DFT results

Formula & Symmetry & Case & Theory & Remark & Result \\
\hline
As4CsK3Si2 & Cm & - & r²SCAN+rVV10 & - & magnetization M 0.00 μ_B/atom \\
AuO28Ta3Y12 & P2 & (101) slab & DFT-r2SCAN & - & surface energy per unit area 1.05 J m⁻² \\
Cu4ScTh & F-43m & (331) slab & DFT-r2SCAN & - & surface energy per unit area 1.41 J m⁻² \\
NdSe3Tl3 & P2_1/m & (001) slab & r²SCAN+rVV10 & 4f levels left out & ionisation energy 4.71 eV \\
MgRb2S2 & Ibam & - & r²SCAN+rVV10 & - & Wulff-averaged surface energy 0.40 J m⁻²; percentage of total facet area from the dominant form in the equilibrium morphology 27 %; flatness of the equilibrium crystal shape 1.2; crystal elongation from the Wulff construction 1.61; particle sphericity from the Wulff construction 0.90; energy of formation of a 5 nm nanocrystal -1.422 eV atom⁻¹ \\
BaCaF5LuN2O2Si2 & I-4 & - & DFT-r2SCAN & - & mass per unit volume 5.11 g/cm3; energy relative to competing phases 265 meV per atom; E_coh 5.74 eV atom⁻¹ \\
Bi2SSe2 & Pnma & - & r²SCAN+rVV10 & - & energy barrier for interlayer sliding 5.39 meV/Å^2; interlayer sliding barrier (at the harder gap if there are two) 5.39 meV/Å^2 \\
GePt2Sn & P-6m2 & - & DFT-r2SCAN & - & magnetization M 0.00 μ_B/atom \\
CrK4MgMo2O12 & P-3 & element: Li & DFT-r2SCAN & - & Li intercalation capacity 43 mAh/g \\
LaP2Rh2 & I4/mmm & - & DFT-r2SCAN & the magnetic order is undecided & magnetization M 0.00 μ_B/atom \\
MoB2O6 & C2 & - & r²SCAN+U & - & mean atomic volume 10.8 Å³/atom \\
MnIr3Ga2 & Immm & - & DFT-r2SCAN & - & magnetization M 0.00 μ_B/atom \\
Gd2IrTe & P21/m & - & r²SCAN+rVV10 & - & bulk elastic modulus 78 GPa \\
Cd2GaGe2InN6 & P1 & - & DFT-r2SCAN & - & magnetization M 0.00 μ_B/atom \\
AlCoNb & Cmcm & (001) slab & RPBE & on the Nb side of (001), with the saddle 0.43 eV below the gas & dissociative adsorption barrier of gas-phase N2 (RPBE) 0.00 eV \\
HfO12Pb2PtSn2 & P2/c & - & r²SCAN+rVV10 & - & mean atomic volume 12.3 Å³/atom \\
N20Y9Zr10 & R-3m & - & DFT-r2SCAN & - & mean atomic volume 13.2 Å³/atom \\
MgFe2O4 (magnesium ferrite) & R-3m & (001) slab & r²SCAN+U+rVV10 & - & ionisation energy 6.40 eV \\
Sn2Zr & Cmcm & (010) slab & DFT-r2SCAN & - & surface energy per unit area 0.96 J m⁻² \\
Ba8Bi4Ga3O24Sc & I4/mmm & - & DFT-r2SCAN & - & magnetization M 0.00 μ_B/atom \\
As7BiCr8O48Sn7Ti & C2 & - & r²SCAN+U & the magnetic order is undecided & magnetization M 0.08 μ_B/atom \\
Cs2NdS4Sc & P2/c & - & r²SCAN+rVV10 & - & formation energy -2.05 eV atom⁻¹ \\
MnTi2O6 & Cmmm & - & DFT-HSE06 & - & theoretical Eg^dir 1.84 eV \\
LaNi2Zn3 & Pnma & - & DFT-r2SCAN & - & shear modulus of elasticity 27 GPa; Young's modulus 74 GPa \\
CsScPt3 & P-3m1 & - & r²SCAN+rVV10 & - & mass per unit volume 7.38 g/cm3; energy relative to competing phases 271 meV per atom; E_coh 5.29 eV atom⁻¹; Fermi-level density of states 0.63 per eV per atom \\
Ho2Mn2O7 & Imm2 & - & r²SCAN+U & 4f levels left out & theoretical band-gap energy 1.75 eV \\
AgCu3O4 & P-6m2 & - & DFT-r2SCAN & - & mass per unit volume 6.73 g/cm3; energy relative to competing phases 63 meV per atom; E_coh 3.82 eV atom⁻¹ \\
MoS4Zn3 & P-42m & - & DFT-HSE06 & - & theoretical Eg^dir 1.28 eV; mass per unit volume 4.19 g/cm3; energy relative to competing phases 326 meV per atom \\
CsMoNb8Sb5Sn6 & Cmmm & - & a learned potential, on a structure that the potential relaxed and DFT didn't & - & volume after relaxation with a machine-learning interatomic potential instead of DFT 25.12 Å³/atom; MLIP formation energy (MLIP-relaxed structure, no DFT relaxation) -0.232 eV atom⁻¹; MLIP energy above competing phases (MLIP-relaxed structure, no DFT relaxation) 83 meV per atom \\
AcAl2LaO6 & Fm-3m & - & DFT-HSE06 & - & theoretical band-gap energy 5.18 eV \\
half-Heusler ErPdSb & - & - & DFT-r2SCAN & - & bulk elastic modulus 101 GPa \\
Al3VZr2 & P4/mmm & - & DFT-r2SCAN & - & mean formation energy of a set of vacancies 1.52 eV \\